Simulation summary

Task: estimate the r2SCAN+rVV10 result for a surface Al atom (bonded to 4 O; 1.7 Å below the surface's top heavy atom; one of 7 alike) of hydroxylated α-Al2O3(0001) (5.1 terminal OH/nm², 5.1 bridging OH/nm²).
Answer: distance from Al to its nearest bonded O neighbour 1.70 angstrom and longest Al–O bond 1.85 angstrom